Simulation summary

Compound  Symmetry  Functional  Lattice constant a [Å]  Lattice constant b [Å]  Lattice constant c [Å]  Density [g/cm³]  Mean distance to the nearest neighbour [Å]  Β of the conventional cell [°]
monoclinic LiBSe$_{2}$  Cm  DFT (PBEsol)  7.717  3.327  6.184  3.801  2.076  104.8